First-principles data

r²SCAN run on monoclinic HfO2 [P2_1/c, no. 14], F_O, three-coordinate oxygen site, defect charge -1 (remark: sensitive to a small gap between the defect's levels) finished: bond-stretching force constant k between F and its nearest Hf neighbor = 5.4 eV/Å², radial F–Hf force constant k_r (2nd closest neighbouring Hf atom) = 4.0 eV/Å², spring constant for stretching between fluorine and the 3rd closest hafnium atom = 1.4 eV/Å², bond-stretching force constant k between F and its nearest O neighbor = 3.9 eV/Å², radial F–O force constant k_r (2nd closest neighbouring O atom) = 2.0 eV/Å²